DFT results

At the PBEsol level, AuCsSe₂O₈ [P-1, No. 2] shows a static relative permittivity of 6.6.
According to PBEsol, HgSr₂O₂Cl₂ [C2/m, No. 12] (+1% biaxial strain in the (001) plane) has a static relative permittivity of 12.0.
According to PBEsol, Li₂KRbSe₂ [P4mm, No. 99] (+3% biaxial strain in the (110) plane, other dimensions held) has a static relative permittivity of 9.6.
At the PBEsol level, Co₂NbTaSi₂ [P-4m2, No. 115] (remark: doubtful) shows a static relative permittivity of 31.1.